wurtzite CdSe (P63mc), +1% uniaxial strain along [0001] / PBEsol+D3(BJ) / lowest optical phonon at the zone centre (negative if imaginary) 22.70 cm⁻¹
hexagonal CuRb$_5$Se$_3$ (#189), under biaxial strain of +3% in the (11$\bar{2}$0) plane, other dimensions fixed / DFT-r2SCAN / lowest optical phonon at the zone centre (negative if imaginary) 24.78 cm⁻¹
orthorhombic TaIr$_2$RuO$_8$ (#35) / CHGNet 0.3.0 (machine-learned potential) / lowest optical phonon at the zone centre (negative if imaginary) 35.18 cm⁻¹
2H delafossite copper indium oxide / PET-MAD-S 1.6+D3(BJ) (machine-learned potential) / lowest optical phonon at the zone centre (negative if imaginary) 34.28 cm⁻¹
SnGePb4 (P3m1) / DFT-PBE / lowest optical phonon at the zone centre (negative if imaginary) 19.36 cm⁻¹
trigonal PbMg2N2 (P-3m1, trigonal) / DFT-PBE / lowest optical phonon at the zone centre (negative if imaginary) 57.18 cm⁻¹
trigonal MoV$_3$Ti$_2$N$_6$ (#156) / MACE-MPA-0 (machine-learned potential) / lowest optical phonon at the zone centre (negative if imaginary) -50.43 cm⁻¹
trigonal GeSi$_7$ (#156) / DFT-PBEsol / lowest optical phonon at the zone centre (negative if imaginary) 70.95 cm⁻¹
cubic Zn$_4$Ni (#229) / PET-OMat-S (machine-learned potential) / lowest optical phonon at the zone centre (negative if imaginary) 28.20 cm⁻¹
Al4TeSeS2 (P3m1), +1.5% biaxial strain in the (0001) plane, other dimensions held / PBE+D3(BJ) / lowest optical phonon at the zone centre (negative if imaginary) 23.73 cm⁻¹
SrCuNiAs2 (I-4m2) / SevenNet-0 (machine-learned potential) / lowest optical phonon at the zone centre (negative if imaginary) -43.71 cm⁻¹
orthorhombic Cd$_2$SSe (#31) / DFT-r2SCAN / lowest optical phonon at the zone centre (negative if imaginary) 35.41 cm⁻¹
ZrSiO4 (Cmmm) / LDA+U / lowest optical phonon at the zone centre (negative if imaginary) 129.0 cm⁻¹
rhombohedral MgHgSeTe (#160) / PET-MAD-S 1.6 (machine-learned potential) / lowest optical phonon at the zone centre (negative if imaginary) 37.94 cm⁻¹
tetragonal In$_2$PAs (#115) / DFT (LDA) / lowest optical phonon at the zone centre (negative if imaginary) 56.28 cm⁻¹
cubic TlSr (#221), +1.2% (001) biaxial strain / DFT-PBEsol / lowest optical phonon at the zone centre (negative if imaginary) 88.64 cm⁻¹
rock-salt TiN (Fm-3m), -3% biaxial strain in the (001) plane / DFT (LDA) / lowest optical phonon at the zone centre (negative if imaginary) 509.8 cm⁻¹
tetragonal VHfN$_2$ (#123) / MACE-MPA-0 (machine-learned potential) / lowest optical phonon at the zone centre (negative if imaginary) 85.67 cm⁻¹
Sb$_2$Se$_2$Te, two-dimensional (2D) nanosheet, under an in-plane biaxial strain of -1.5% / SevenNet-0 (machine-learned potential) / lowest optical phonon at the zone centre (negative if imaginary) 35.10 cm⁻¹
SiGe (P-6m2), -1% uniaxial strain along [11-20] / PET-OMat-S (machine-learned potential) / lowest optical phonon at the zone centre (negative if imaginary) 74.10 cm⁻¹
B1 indium nitride, under biaxial strain of +2.4% in the (001) plane, other dimensions fixed / MACE-MPA-0 (machine-learned potential) / lowest optical phonon at the zone centre (negative if imaginary) 86.49 cm⁻¹
trigonal ZnCd$_2$MgSe$_4$ (#156) / DFT-PBEsol / lowest optical phonon at the zone centre (negative if imaginary) 30.19 cm⁻¹
tetragonal hafnium titanate (#115) / DFT-PBE / lowest optical phonon at the zone centre (negative if imaginary) -133.6 cm⁻¹ / mean electronic relative permittivity 6.624 / long-wavelength refractive index (mean over directions) 2.574 / birefringence (extraordinary less ordinary index) -0.328; vs lab value: HfTiO4 (orthorhombic, Pbcn): refractive index 2.08 (film, at 550 nm, as deposited, XPS Hf:Ti 0.48:0.52)
anti-CdCl2-type Cs2O (R-3m), +2% biaxial strain in the (0001) plane, other dimensions held / DFT-PBEsol / lowest optical phonon at the zone centre (negative if imaginary) 50.93 cm⁻¹ / mean electronic relative permittivity 4.556 / long-wavelength refractive index (mean over directions) 2.135